O [P4<sub>2</sub>/mnm, No. 136], pressure: 2 GPa; rev-vdW-DF2; highest spin moment of any atom: 0.812 μB; median photon energy hν for optical transitions: 13.70 eV
ordered Zn<sub>0.25</sub>Hg<sub>0.75</sub>S [R3m, No. 160]; PET-OMAD-S (machine-learned potential); single-crystal elastic constant C44: 15.63 GPa; VRH Poisson's ratio: 0.370; longitudinal sound velocity v<sub>l</sub> (polycrystalline): 3.479 km/s; v<sub>t</sub> (polycrystal): 1.581 km/s; Debye temperature from elastic constants: 184.8 K